| compound | system | functional | remark | result |
|---|---|---|---|---|
| adsorbed Mn cluster of size n = 2 on Cu(100) | energetically best arrangement flat on the substrate | r²SCAN+rVV10 | - | shortest Mn-Mn internuclear distance in the cluster 2.73 Å; shortest distance to a surface Cu atom 2.50 Å; qB(cluster) 0.92 e; cluster net spin magnetic moment from Hirshfeld analysis 0.0 μ_B; cluster–support adhesion energy, E_adh (gas-phase cluster fixed in the adsorbed geometry as reference, positive for binding) 5.37 eV |
| supported 2-atom Mn cluster on bare NiSi(010) (Pnma, shortest axis along b) | putative global minimum, including any reaction with the surface | r²SCAN+rVV10 | may include a change of the surface itself; it reacts with the surface, and a lower structure may well be missing; the thin slab distorts; the surface is metastable, as it has a lower form | shortest Mn-Mn internuclear distance in the cluster 3.04 Å; shortest distance to a surface Si atom 2.42 Å; qB(cluster) 1.33 e; cluster net spin magnetic moment from Hirshfeld analysis 8.1 μ_B; cluster–support adhesion energy, E_adh (gas-phase cluster fixed in the adsorbed geometry as reference, positive for binding) 7.48 eV |
| Mn cluster with 3 atoms on a free-standing MoS2 single layer containing V_S at one in 16 top S sites | energetically best mounded or standing shape | r²SCAN+rVV10 | - | shortest Mn-Mn internuclear distance in the cluster 2.44 Å; shortest distance to a surface S atom 2.37 Å; qB(cluster) 1.22 e; cluster net spin magnetic moment from Hirshfeld analysis 4.0 μ_B; cluster–support adhesion energy, E_adh (gas-phase cluster fixed in the adsorbed geometry as reference, positive for binding) 5.11 eV |
| Mn2 cluster adsorbed on Si(111) with 1 ML H (H to top Si atom ratio of 1:1) | putative global minimum, including any reaction with the surface | r²SCAN+rVV10 | it reacts with the surface, and a lower structure may well be missing; its magnetic state differs between methods | shortest Mn-Mn internuclear distance in the cluster 2.76 Å; shortest distance to a surface H atom 1.65 Å; cluster net spin magnetic moment from Hirshfeld analysis 0.2 μ_B; cluster–support adhesion energy, E_adh (gas-phase cluster fixed in the adsorbed geometry as reference, positive for binding) 2.88 eV |
| a 4-atom Mn cluster on β-Si3N4(10-10) with 4.5 NH2 and 4.5 NH per nm² | lowest heaped or upright form | r²SCAN+rVV10 | may include a change of the surface itself; its magnetic state differs between methods | shortest Mn-Mn internuclear distance in the cluster 2.63 Å; shortest distance to a surface N atom 2.16 Å; qB(cluster) 0.11 e; cluster net spin magnetic moment from Hirshfeld analysis 17.9 μ_B; cluster–support adhesion energy, E_adh (gas-phase cluster fixed in the adsorbed geometry as reference, positive for binding) 2.13 eV |
| monolayer MoSe2 with an adsorbed Mn_2 cluster | energetically best mounded or standing shape | r²SCAN+rVV10 | - | shortest Mn-Mn internuclear distance in the cluster 2.41 Å; shortest distance to a surface Se atom 2.32 Å; qB(cluster) 0.78 e; cluster net spin magnetic moment from Hirshfeld analysis 1.7 μ_B; cluster–support adhesion energy, E_adh (gas-phase cluster fixed in the adsorbed geometry as reference, positive for binding) 1.18 eV |